Mg4ScNbO8 in I-4 by DFT-LDA => conduction-band effective mass 0.55 m₀
Mg5ZnO6 in P31m by GLLB-SC => conduction-band effective mass 0.42 m₀
GaAlO₃ in R32, No. 155 by GGA-PBEsol => conduction-band effective mass 0.31 m₀
CaCdS₂O₈ in Amm2, No. 38, under uniaxial strain of +2.4% in the [100] direction by DFT-LDA => conduction-band effective mass 0.53 m₀
HfSn3O8 in Cmmm by SCAN => conduction-band effective mass 0.22 m₀
LuAg₂GaO₄ in P-1, No. 2, ordered P-1 structure by GGA-PBE => conduction-band effective mass 0.39 m₀
HfSiC2 in R3m by r2SCAN+rVV10 (remark: doubtful) => conduction-band effective mass 0.64 m₀
Sn3N4 in P31c by mBJ => conduction-band effective mass 0.19 m₀
hexagonal diamond (C) by rSCAN => conduction-band effective mass 0.37 m₀; vs expt.: C (diamond, Fd-3m): electron mass 0.386 m_e (single crystal, conductivity, time-resolved cyclotron resonance)
tetragonal YOCl in P4/nmm, +3% biaxial strain in the (001) plane, other dimensions held by mBJ => conduction-band effective mass 1.04 m₀
AlNbO₄ in P2₁, No. 4 by GGA-PBE => conduction-band effective mass 3.11 m₀
MgZn₃S₂Se₂ in P3m1, No. 156, at 8 GPa by WC => conduction-band effective mass 0.17 m₀
Ti₂SnSiO₈ in Pmmm, No. 47, at 4 GPa by r²SCAN => conduction-band effective mass 0.92 m₀
Cu₃NbSe₂S₂ in Cmm2, No. 35, (001)-plane biaxial strain: -0.5% by r²SCAN (remark: doubtful) => conduction-band effective mass 1.13 m₀
Ba₂LaNbO₆ in C2/m, No. 12, (100)-plane biaxial strain: +1% by GGA-PBE => conduction-band effective mass 0.86 m₀
KYS₂ in R-3m, No. 166 by LAK => conduction-band effective mass 0.58 m₀
Ag₃PO₄ in C2/c, No. 15 by DFT-LDA => conduction-band effective mass 0.60 m₀
BSnN₂Cl in I-4m2, No. 119 by vdW-DF-cx => conduction-band effective mass 0.21 m₀
TeGeO4 in Cmmm by GGA-PBE => conduction-band effective mass 0.85 m₀
SiO₂ in P6₄22, No. 181 by GGA-PBEsol => conduction-band effective mass 0.52 m₀; vs expt.: SiO2 (amorphous): electron mass 0.5 m_e (film, tunnelling effective mass, thermally grown thin oxide, Fowler-Nordheim tunnelling)
zincospiroffite (Zn₂Te₃O₈), (001)-plane biaxial strain: +2% by LAK (remark: doubtful) => conduction-band effective mass 1.12 m₀
CdZnGe₂O₆ in R3, No. 146, using the CdZnSn₂O₆ cell parameters by GGA-PBEsol => conduction-band effective mass 0.15 m₀
Pb₂SnZrO₆ in P4/mmm, No. 123 by GGA-PBE => conduction-band effective mass 0.29 m₀
MgZnSe₂ in P-4m2, No. 115, (100)-plane biaxial strain: +1% by GGA-PBEsol => conduction-band effective mass 0.13 m₀
PbTiO3 in Pm-3m, on the lattice of PbHfO3 by revPBE (remark: doubtful) => conduction-band effective mass 0.75 m₀
CdHgPCl in Pmm2, No. 25, (010)-plane biaxial strain: +1.2% by PBEsol+D3 => conduction-band effective mass 0.18 m₀
KLaTi₂O₆ in Pmm2, No. 25 by GGA-PBEsol (remark: doubtful) => conduction-band effective mass 0.60 m₀
BaSrZrTiO₆ in P4/nmm, No. 129 by r²SCAN => conduction-band effective mass 0.65 m₀
Sr₂TiSnO₆ in Pmm2, No. 25, at 2.5 GPa by r2SCAN+D3(BJ)-ATM (remark: doubtful) => conduction-band effective mass 0.95 m₀
La₂ScAlO₆ in P4/mmm, No. 123, at 2 GPa by r²SCAN => conduction-band effective mass 0.60 m₀
MgZnO₂ in R-3m, No. 166, (0001)-plane biaxial strain: -1% by GLLB-SC => conduction-band effective mass 0.33 m₀
Ti3SnO8 in C2/m, +2.4% biaxial strain in the (001) plane by GGA-PBE => conduction-band effective mass 0.72 m₀